Simulation summary

clean W(110), reaction MoCl5 → MoCl4* + Cl* at a full inhibitor layer of imidazole (bound by imidazole → C3H3N2* + ½ H2; 6.1 per nm²), less one molecule per cell,, 1.48 nm² supercell, gas pressure 10 Pa by transition-state theory on optB88-vdW//r²SCAN+rVV10 (remark: not checked against measurements; each molecule is taken to wait as the bound ion; the adsorbed precursor is ionized, so this holds only at about one per cell; the inhibitors move aside, over an unknown barrier; the product can fall back, so it assumes a further step that takes 1 s; with estimated vibrations) => log10 of the net rate per site in s⁻¹, ignoring competing reactions (250 °C) -6.3, log10 of the net rate per site in s⁻¹, ignoring competing reactions (400 °C) -5.1, log10 of the net rate per site in s⁻¹, ignoring competing reactions (550 °C) -4.3
bare Ru(0001), reaction C2H5S2* → C2H4 + HS* + S* at a full inhibitor layer of 1,2-ethanedithiol (bound by ethanedithiol → C2H5S2* + ½ H2; 3.2 per nm²), 1.57 nm² cell by transition-state theory on r²SCAN+rVV10 (remark: this method missed its lab check on layers' densities and losses; faster ways of decomposing weren't searched; other bonds change too; the product can fall back, so it assumes a further step that takes 1 s; the products may lie far above their lowest places; with estimated vibrations) => log10 of the net rate per site in s⁻¹, ignoring competing reactions (150 °C) 10.9, log10 of the net rate per site in s⁻¹, ignoring competing reactions (250 °C) 11.4, log10 of the net rate per site in s⁻¹, ignoring competing reactions (350 °C) 11.5, log10 of the net rate per site in s⁻¹, ignoring competing reactions (450 °C) 10.2
amorphous Si3N4 with 4.3 NH2 and 4.3 NH per nm², carrying the product of N-H* + Ru(dmpd)2 → N-Ru(dmpd)* + Hdmpd, reaction Ru(dmpd)* + H2 → RuH* + Hdmpd, 1.16 nm² supercell, gas pressure 10 Pa by transition-state theory on r²SCAN+rVV10 (remark: not checked against measurements; a spin crossing wasn't calculated; its edge-sharing tetrahedra may be unusually reactive; one patch of a glass that a learned potential made; the precursor's own reaction is doubtful; the product can fall back, so it assumes a further step that takes 1 s; the saddle covers only part of the step; the slab has a lower form) => log10 of the net rate per site in s⁻¹, ignoring competing reactions (150 °C) -14.3, log10 of the net rate per site in s⁻¹, ignoring competing reactions (250 °C) -13.5, log10 of the net rate per site in s⁻¹, ignoring competing reactions (350 °C) -10.8, log10 of the net rate per site in s⁻¹, ignoring competing reactions (450 °C) -8.0
amorphous HfO2 with 6.7 OH per nm², reaction [C2H5O]* + Hf(NEtMe)4 → NEtMe* + [C2H5O]Hf(NEtMe)3 (Hf(NEtMe)4 = tetrakis(ethylmethylamido)hafnium) at a full inhibitor layer of ethanol (bound by EtOH + OH* → C2H5O* + H2O; 5.9 per nm²), 1.19 nm² cell, gas at 10 Pa by transition-state theory on optB88-vdW//r²SCAN+rVV10 (remark: not checked against measurements; crowded by its periodic images; from a constrained structure, not a true saddle; one patch of a glass that a learned potential made; with estimated vibrations) => log10 of the net rate per site in s⁻¹, ignoring competing reactions (150 °C) -28.1, log10 of the net rate per site in s⁻¹, ignoring competing reactions (250 °C) -24.1, log10 of the net rate per site in s⁻¹, ignoring competing reactions (350 °C) -21.4
wurtzite ZnO(0001) surface hydroxylated with 5.6 OH/nm² at bridging sites, reaction [C6H6N]* + HfCl4 → Cl* + [C6H6N]HfCl3 at a full inhibitor layer of aniline (bound by aniline + OH* → C6H6N* + H2O; 4.9 per nm²), less one molecule per cell,, 1.44 nm² supercell, gas pressure 10 Pa by transition-state theory on optB88-vdW//r²SCAN+rVV10 (remark: not checked against measurements; from a constrained structure, not a true saddle; in the adsorbed product the ligand only bridges to the surface; the constraint may raise the top; the polar slab has an unscreened field; with estimated vibrations) => log10 of the net rate per site in s⁻¹, ignoring competing reactions (150 °C) -8.9, log10 of the net rate per site in s⁻¹, ignoring competing reactions (250 °C) -7.4, log10 of the net rate per site in s⁻¹, ignoring competing reactions (350 °C) -6.4
amorphous MoO3 with 4.1 OH per nm² (a model of molybdenum's native oxide), carrying the product of Ru(chd)(CO)3 → Ru(chd)(CO)2* + CO, reaction Ru(chd)(CO)2* + H2 → RuH(CO)2(chd·H)*, 1.46 nm² cell, gas at 10 Pa by transition-state theory on HSE06-D3(BJ)//r²SCAN+rVV10 (remark: not checked against measurements; its electronic state is in doubt; one patch of a glass that a learned potential made; the precursor's own reaction is doubtful; the product can fall back, so it assumes a further step that takes 1 s; with estimated vibrations) => log10 of the net rate per site in s⁻¹, ignoring competing reactions (150 °C) -7.2, log10 of the net rate per site in s⁻¹, ignoring competing reactions (250 °C) -7.8, log10 of the net rate per site in s⁻¹, ignoring competing reactions (350 °C) -8.2, log10 of the net rate per site in s⁻¹, ignoring competing reactions (450 °C) -8.6
TiN(111) with NH adsorbed at full coverage in the would-be N positions of the next layer, reaction Ru(dmbd)(CO)3 → Ru(dmbd)(CO)2* + CO (Ru(dmbd)(CO)3 = tricarbonyl(2,3-dimethylbutadiene)ruthenium), 0.93 nm² supercell, gas pressure 10 Pa by transition-state theory on r²SCAN+rVV10 (remark: this method missed its lab check on sticking probabilities; a product has no bond to the surface, and might desorb; the saddle may be that of another motion) => log10 of the net rate per site in s⁻¹, ignoring competing reactions (150 °C) -12.0, log10 of the net rate per site in s⁻¹, ignoring competing reactions (250 °C) -9.7, log10 of the net rate per site in s⁻¹, ignoring competing reactions (350 °C) -8.1, log10 of the net rate per site in s⁻¹, ignoring competing reactions (450 °C) -6.9
amorphous Al2O3 film surface with an areal OH density of 7.2/nm², reaction O-[C3H9Si]* + ZnEt2 → O-ZnEt* + [C3H9Si]Et (ZnEt2 = diethylzinc) at a full inhibitor layer of (dimethylamino)trimethylsilane (bound by SiMe3(NMe2) + H* → SiC3H9* + C2H7N; 2.7 per nm²), less one molecule per cell,, 1.11 nm² supercell, gas pressure 10 Pa by transition-state theory on optB88-vdW//r²SCAN+rVV10 (remark: not checked against measurements; one patch of a glass that a learned potential made; the slab has a lower form; with estimated vibrations) => log10 of the net rate per site in s⁻¹, ignoring competing reactions (150 °C) -16.6, log10 of the net rate per site in s⁻¹, ignoring competing reactions (250 °C) -13.0, log10 of the net rate per site in s⁻¹, ignoring competing reactions (350 °C) -11.1
clean Cu(111), reaction [C6H4N3]* + Ru(tmm)(CO)3 → [C6H4N3]Ru(tmm)(CO)2* + CO (Ru(tmm)(CO)3 = tricarbonyl(trimethylenemethane)ruthenium) at a full inhibitor layer of benzotriazole (bound by benzotriazole → C6H4N3* + ½ H2; 4.7 per nm²), less one molecule per cell,, 1.48 nm² supercell, gas pressure 10 Pa by transition-state theory on rev-vdW-DF2//r²SCAN+rVV10 (remark: not checked against measurements; with estimated vibrations) => log10 of the net rate per site in s⁻¹, ignoring competing reactions (150 °C) -24.4, log10 of the net rate per site in s⁻¹, ignoring competing reactions (250 °C) -20.0, log10 of the net rate per site in s⁻¹, ignoring competing reactions (350 °C) -16.9
clean Mo(110), reaction Ta(NtBu)(NMe2)3 → Ta(NtBu)(NMe2)2* + NMe2* (Ta(NtBu)(NMe2)3 = (tert-butylimido)tris(dimethylamido)tantalum) at a full inhibitor layer of aniline (bound by aniline → C6H6N* + ½ H2; 2.6 per nm²), 1.54 nm² supercell, gas pressure 10 Pa by transition-state theory on optB88-vdW//r²SCAN+rVV10 (remark: not checked against measurements; from a constrained structure, not a true saddle; the final products' energy is unknown; with estimated vibrations) => log10 of the net rate per site in s⁻¹, ignoring competing reactions (150 °C) -36.0, log10 of the net rate per site in s⁻¹, ignoring competing reactions (250 °C) -30.3, log10 of the net rate per site in s⁻¹, ignoring competing reactions (350 °C) -26.4
amorphous SiO2 film surface with an areal OH density of 4.1/nm², reaction C4H7O2* + H2 → nPrCOOH + H* at a full inhibitor layer of butanoic acid (bound by nPrCOOH + OH* → C4H7O2* + H2O; 3.4 per nm²), 1.45 nm² supercell, gas pressure 10 Pa by transition-state theory on optB88-vdW//r²SCAN+rVV10 (remark: r2SCAN+rVV10 missed its lab check on layers' densities and losses; a lower path may exist; one patch of a glass that a learned potential made; the loss may only thin the layer; the saddle covers only part of the step; the slab has a lower form) => log10 of the net rate per site in s⁻¹, ignoring competing reactions (150 °C) -16.1, log10 of the net rate per site in s⁻¹, ignoring competing reactions (250 °C) -12.6, log10 of the net rate per site in s⁻¹, ignoring competing reactions (350 °C) -10.3, log10 of the net rate per site in s⁻¹, ignoring competing reactions (450 °C) -8.6
Si(100)-(2×1), with one H on each dimer atom, reaction MoO2(acac)2 → MoC10H14O5* + O* (MoO2(acac)2 = bis(acetylacetonato)dioxomolybdenum), 2.36 nm² cell, gas at 10 Pa by transition-state theory on r²SCAN+rVV10 (remark: this method missed its lab check on sticking probabilities; other bonds change too; the product can fall back, so it assumes a further step that takes 1 s) => log10 of the net rate per site in s⁻¹, ignoring competing reactions (150 °C) -1.2, log10 of the net rate per site in s⁻¹, ignoring competing reactions (250 °C) -1.6, log10 of the net rate per site in s⁻¹, ignoring competing reactions (350 °C) -3.3, log10 of the net rate per site in s⁻¹, ignoring competing reactions (450 °C) -4.9